Simulation summary

* Si2H6 adsorbed on F-precovered Ir(111) with 13.6 F atoms per nm², A = 1.03 nm²: RPBE//rev-vdW-DF2 (remark: the same calculation in rev-vdW-DF2 missed its lab check on clean surfaces; an adsorbed state may be short-lived; it may split as it lands) adsorption energy (negative if bound) -1.05 eV
* H2S on Cl-terminated Si(111), all top-layer Si dangling bonds capped by Cl, adsorbed as the whole molecule, 0.87 per square nanometre: CCSD(T)-corrected RPA+rSE//r²SCAN+rVV10 (remark: not checked against measurements) adsorption energy (negative if bound) -0.15 eV
* EtCOOH adsorbed on Si0.5Ge0.5(100)-(2×1), with one H on each dimer atom, coverage 0.82 per nm², intact: ωB97M-V//r²SCAN+rVV10 (remark: not checked against measurements; one random arrangement of the alloy; at best metastable, as a reacted form is lower in r2SCAN+rVV10) adsorption energy (negative if bound) -0.48 eV
* 1-dimethylamino-2-methyl-2-propanol adsorbed on α-cristobalite SiO2(101) with 4.9 single silanols per nm², adsorbed as the whole molecule, 0.61 per square nanometre: r²SCAN+rVV10 (remark: this method missed its lab check) adsorption energy (negative if bound) -1.33 eV
* MoCl5 on C2H5-precovered Mo(110) (3.6 C2H5/nm²), A = 1.12 nm²: RPBE//rev-vdW-DF2 (remark: the same calculation in rev-vdW-DF2 missed its lab check on clean surfaces; the layer rearranges into a higher form than its reference, and a lower one may exist; it may split as it lands) adsorption energy (negative if bound) -3.06 eV
* AlCl3 adsorbed on amorphous HfO2 with 6.7 OH per nm², coverage 0.84 per nm², intact: r²SCAN+rVV10 (remark: not checked against measurements; one small patch, and a learned potential made the glass; counts from the monomer, though the vapour can be largely dimers; a bond of the surface opens) adsorption energy (negative if bound) -2.95 eV
* SOCl2/hydroxylated m-ZrO2(-111), bridging OH density 4.5 nm⁻², adsorbed as the whole molecule, 0.75 per square nanometre: RPBE-D3//r²SCAN+rVV10 (remark: not checked against measurements; at best metastable, as a reacted form is lower in r2SCAN+rVV10) adsorption energy (negative if bound) -0.58 eV
* SiH2Cl2/GaN(0001) with NH2 and NH3 on the top-layer Ga atoms in a 3:1 ratio, adsorbed as the whole molecule, 0.95 per square nanometre: r²SCAN+rVV10 in VASP (remark: not checked against measurements; the slab has an unscreened polarization field) adsorption energy (negative if bound) -0.39 eV
* sulfur adatom on a clean tungsten (110) surface, surface coverage 0.88 /nm²: RPBE (remark: the same calculation in r2SCAN+rVV10 missed its lab check) adsorption energy (negative if bound) -5.81 eV
* atomic F on the Si-terminated MoSi2(112) surface (tetragonal phase): rev-vdW-DF2 (remark: this method missed its lab check) adsorption energy (negative if bound) -5.61 eV, formation energy (against HF(g) and H2(g)) -1.72 eV
* CH3NH2 adsorbed on Si/Ti-terminated C54-TiSi2(131) (axes a < b < c): rev-vdW-DF2 (remark: this method missed its lab check) adsorption energy (negative if bound) -1.63 eV, formation energy (against CH4(g), NH3(g) and H2(g)) -0.59 eV
* tris(N,N'-diisopropylformamidinato)yttrium adsorbed on bare Cu(111), adsorbed as the whole molecule, 0.67 per square nanometre: rev-vdW-DF2 (remark: the same calculation in r2SCAN+rVV10 missed its lab check) adsorption energy (negative if bound) -1.27 eV
* adsorbed NH3 on Al-terminated Al3Ta(110): r²SCAN+rVV10//rev-vdW-DF2 (remark: the same calculation in rev-vdW-DF2 missed its lab check) adsorption energy (negative if bound) -0.96 eV
* Hf(MeCp)2Me(OMe) adsorbed on Ru(0001), with a quarter layer of O in hcp hollows (2×2), adsorbed as the whole molecule, 0.57 per square nanometre: rev-vdW-DF2 (remark: not checked against measurements; at best metastable, as a reacted form is lower in r2SCAN+rVV10) adsorption energy (negative if bound) -1.42 eV
* HNEt2 adsorbed on hydroxylated α-Al2O3(0001), with 15.3 bridging OH per nm², adsorbed as the whole molecule, 0.73 per square nanometre: HSE06-D3//r²SCAN+rVV10 (remark: not checked against measurements) adsorption energy (negative if bound) -0.76 eV
* N/Ge(100)-p(2×2) (bare surface, buckled dimers), surface coverage 0.78 /nm²: HSE06-D3//r²SCAN+rVV10 (remark: the same calculation in r2SCAN+rVV10 missed its lab check; the gap nearly closes, so it's sensitive to the cell and method; a bond of the surface opens) adsorption energy (negative if bound) -3.56 eV, adsorption energy (against half a free N2 molecule) 1.35 eV
* AlMe3 adsorbed on β-Si3N4(0001) with 6.0 NH2 and 6.0 NH per nm², adsorbed as the whole molecule, 0.67 per square nanometre: RPA@PBEsol//r²SCAN+rVV10 (remark: not checked against measurements; counts from the monomer, though the vapour can be largely dimers) adsorption energy (negative if bound) -1.27 eV
* CH3CCH adsorbed on Si-terminated IrSi(011) (axes b < a < c): RPBE//rev-vdW-DF2 (remark: the same calculation in rev-vdW-DF2 missed its lab check) adsorption energy (negative if bound) -1.30 eV, formation energy (against CH4(g) and H2(g)) 3.66 eV
* SiMe3(NEt2) adsorbed on TiN(111), with a full layer of O in the places of the next N, adsorbed as the whole molecule, 1.08 per square nanometre: vdW-DF2 (remark: not checked against measurements; an idealized termination; a bond of the surface opens) adsorption energy (negative if bound) -1.59 eV
* WCl5 adsorbed on hydroxylated anatase TiO2(001), with 4.7 terminal OH per nm², coverage 0.78 per nm², intact: RPBE-D3//r²SCAN+rVV10 (remark: not checked against measurements; the real surface's reconstruction is left out; a bond of the surface opens) adsorption energy (negative if bound) -1.70 eV
* Ru(CO)5 adsorbed on Ru/Si-terminated CsCl-type RuSi(110): r²SCAN+rVV10//rev-vdW-DF2 (remark: the same calculation in rev-vdW-DF2 missed its lab check) adsorption energy (negative if bound) -2.21 eV, formation energy (against Ru(s), CH4(g), H2O(g) and H2(g)) 9.52 eV
* SiBr4 adsorbed on Si-terminated Mo5Si3(110): rev-vdW-DF2 (remark: this method missed its lab check) adsorption energy (negative if bound) -0.50 eV, formation energy (against HBr(g), SiH4(g) and H2(g)) -3.50 eV
* clean NiAl(110) with adsorbed CO2, adsorbed as the whole molecule, 1.08 per square nanometre: rev-vdW-DF2 (remark: the same calculation in r2SCAN+rVV10 missed its lab check; at best metastable, as a reacted form is lower in r2SCAN+rVV10) adsorption energy (negative if bound) -0.70 eV